Computed values

| Formula | Space group | Case | Theory | Result |
|---|---|---|---|---|
| KRbN6 | I422, tetragonal | - | DFT (PBEsol) | lowest q = 0 optical phonon frequency ν_opt (minus sign if imaginary) 80.00 cm-1; mean electronic dielectric constant ε_∞ 2.602; directionally averaged long-wavelength refractive index 1.613; double refraction (n_e − n_o) -0.226 |
| ZnHg4SeTe4 | Cm, monoclinic | - | DFT (PBEsol) | lowest q = 0 optical phonon frequency ν_opt (minus sign if imaginary) 20.53 cm-1 |
| AlV2TiC2 | P6_3/mmc, hexagonal | - | hybrid DFT (HSE06) | lowest q = 0 optical phonon frequency ν_opt (minus sign if imaginary) 90.85 cm-1 |
| Ni8AuPtV2 | P-4m2, tetragonal | - | MACE-MPA-0 (machine-learned potential) | lowest q = 0 optical phonon frequency ν_opt (minus sign if imaginary) 63.08 cm-1 |
| In2GaPBi2 | I-4m2, tetragonal | - | DFT (PBEsol) | lowest q = 0 optical phonon frequency ν_opt (minus sign if imaginary) 26.44 cm-1 |
| MnRaTeO6 | P312, trigonal | - | DFT (PBEsol) | lowest q = 0 optical phonon frequency ν_opt (minus sign if imaginary) 79.57 cm-1 |
| Ag4Pd5 | I4/mmm, tetragonal | - | EAM (force field) | lowest q = 0 optical phonon frequency ν_opt (minus sign if imaginary) 89.94 cm-1 |
| GaInNAs | Pm, monoclinic | - | PET-MAD-S 1.6 (machine-learned potential) | lowest q = 0 optical phonon frequency ν_opt (minus sign if imaginary) 50.15 cm-1 |
| MgGeO3 | Pbca | -2.25% biaxial strain in the (001) plane, other dimensions held | PET-OMAD-S (machine-learned potential) | lowest q = 0 optical phonon frequency ν_opt (minus sign if imaginary) 36.98 cm-1 |
| AlAuPdHf | F-43m, cubic | - | HISS | lowest q = 0 optical phonon frequency ν_opt (minus sign if imaginary) 73.47 cm-1 |
| AlHf2O | P6_3/mmc, hexagonal | - | MACE-MPA-0 (machine-learned potential) | lowest q = 0 optical phonon frequency ν_opt (minus sign if imaginary) 55.62 cm-1 |
| Ga2SeS | R3m, rhombohedral | (0001)-plane biaxial strain: +1% | PET-OMat-S+D3(BJ) (machine-learned potential) | lowest q = 0 optical phonon frequency ν_opt (minus sign if imaginary) 56.17 cm-1 |
| Ta2Mg2O7 | C2/m, monoclinic | - | DFT (r2SCAN) | lowest q = 0 optical phonon frequency ν_opt (minus sign if imaginary) 15.46 cm-1 |
| Au2LaSi2 | P4/nmm, tetragonal | - | PET-OMat-S (machine-learned potential) | lowest q = 0 optical phonon frequency ν_opt (minus sign if imaginary) 50.93 cm-1 |
| Ni5PbSi | P4/mmm | - | SevenNet-l3i5 (machine-learned potential) | lowest q = 0 optical phonon frequency ν_opt (minus sign if imaginary) 94.49 cm-1 |
| Sr3Sc2O6 | I4/mmm | - | rigid-ion Morse (force field) | lowest q = 0 optical phonon frequency ν_opt (minus sign if imaginary) 60.20 cm-1 |
| PdNi5 | P4/mmm, tetragonal | - | PET-OMat-S (machine-learned potential) | lowest q = 0 optical phonon frequency ν_opt (minus sign if imaginary) 96.46 cm-1 |
| Zn2Cd3Te5 | Cm, monoclinic | - | bond-order (force field) | lowest q = 0 optical phonon frequency ν_opt (minus sign if imaginary) 54.21 cm-1 |
| GaNa3Te4 | I-42m, tetragonal | - | DFT (PBEsol) | lowest q = 0 optical phonon frequency ν_opt (minus sign if imaginary) -35.05 cm-1 |
| Ti5Ga | Cmmm | - | MACE-MPA-0 (machine-learned potential) | lowest q = 0 optical phonon frequency ν_opt (minus sign if imaginary) 125.1 cm-1 |
| Co3IrSc4 | P4/mmm, tetragonal | - | SevenNet-l3i5 (machine-learned potential) | lowest q = 0 optical phonon frequency ν_opt (minus sign if imaginary) 43.74 cm-1 |
| 4H-germanium | - | +1.5% [0001]/[11-20] shear strain | MACE-MPA-0 (machine-learned potential) | lowest q = 0 optical phonon frequency ν_opt (minus sign if imaginary) 57.89 cm-1 |
| rhombohedral elemental sulfur | - | external pressure of 1.5 GPa | PET-OMAD-S+D3(BJ) (machine-learned potential) | lowest q = 0 optical phonon frequency ν_opt (minus sign if imaginary) 124.4 cm-1 |
| Li2SnSTe2 | P3m1 | - | DFT (PBEsol) | lowest q = 0 optical phonon frequency ν_opt (minus sign if imaginary) 47.30 cm-1 |